Calculated properties

[r2SCAN] CuPt-ordered In0.5Ga0.5P: lattice thermal conductivity in its best direction at 300 K by the Boltzmann equation in r2SCAN = 45.74 W/(m K), rise in the lattice thermal conductivity in r2SCAN at 300 K with one isotope of each element = 2.68 %
[r2SCAN] monoclinic Cu2S3Si: lattice thermal conductivity in its best direction at 300 K by the Boltzmann equation in r2SCAN = 5.06 W/(m K)
[r2SCAN+rVV10] CuGaTe4Zn2 in I-42m: lattice thermal conductivity in its best direction at 300 K by the Boltzmann equation in r2SCAN = 13.11 W/(m K)
[r2SCAN] SrSc2O4 in Cmcm: lattice thermal conductivity in its best direction at 300 K by the Boltzmann equation in r2SCAN = 11.27 W/(m K)
[r2SCAN] CaFe2O4-type BaDy2O4: lattice thermal conductivity in its best direction at 300 K by the Boltzmann equation in r2SCAN = 9.18 W/(m K)
[r2SCAN] La3O6Y in Ia-3, temperature: 300: lattice thermal conductivity in its best direction at 300 K by the Boltzmann equation in r2SCAN = 6.44 W/(m K), mean lattice thermal conductivity with one isotope of each element at 300 K by the Boltzmann equation in r2SCAN = 6.44 W/(m K), share of the heat-carrying phonons' scattering that is by four-phonon collisions at 300 K by the Boltzmann equation in r2SCAN = 2.5 %, free path beyond which half of the heat is carried at 300 K by the Boltzmann equation in r2SCAN = 87.3 nm, lattice thermal conductivity along a at 300 K by the Boltzmann equation in r2SCAN = 6.44 W/(m K), lattice thermal conductivity along b at 300 K by the Boltzmann equation in r2SCAN = 6.44 W/(m K)
[r2SCAN+rVV10] AsSbSe3 in P21/c, temperature: 300: lattice thermal conductivity in its best direction at 300 K by the Boltzmann equation in r2SCAN = 2.68 W/(m K), mean lattice thermal conductivity with one isotope of each element at 300 K by the Boltzmann equation in r2SCAN = 1.66 W/(m K), share of the heat-carrying phonons' scattering that is by four-phonon collisions at 300 K by the Boltzmann equation in r2SCAN = 9.4 %, free path beyond which half of the heat is carried at 300 K by the Boltzmann equation in r2SCAN = 21.8 nm, lattice thermal conductivity along a at 300 K by the Boltzmann equation in r2SCAN = 1.61 W/(m K), lattice thermal conductivity along b at 300 K by the Boltzmann equation in r2SCAN = 0.64 W/(m K)
[r2SCAN] AlAsSZn in R3m: lattice thermal conductivity in its best direction at 300 K by the Boltzmann equation in r2SCAN = 17.56 W/(m K)
[r2SCAN+rVV10] MgCdSe2 in P-4m2: lattice thermal conductivity in its best direction at 300 K by the Boltzmann equation in r2SCAN = 7.22 W/(m K)
[r2SCAN] Cu2Al2SeS3 in C2: lattice thermal conductivity in its best direction at 300 K by the Boltzmann equation in r2SCAN = 6.74 W/(m K)
[r2SCAN] AlCd2CuS4 in I-4: lattice thermal conductivity in its best direction at 300 K by the Boltzmann equation in r2SCAN = 5.64 W/(m K)
[r2SCAN] MgBe2Se3 in Cmc21, temperature: 300, grain: 20: lattice thermal conductivity in its best direction at 300 K by the Boltzmann equation in r2SCAN = 21.73 W/(m K), mean lattice thermal conductivity with one isotope of each element at 300 K by the Boltzmann equation in r2SCAN = 22.68 W/(m K), share of the heat-carrying phonons' scattering that is by four-phonon collisions at 300 K by the Boltzmann equation in r2SCAN = 6.6 %, free path beyond which half of the heat is carried at 300 K by the Boltzmann equation in r2SCAN = 182.9 nm, lattice thermal conductivity along a at 300 K by the Boltzmann equation in r2SCAN = 18.12 W/(m K), lattice thermal conductivity along b at 300 K by the Boltzmann equation in r2SCAN = 21.02 W/(m K)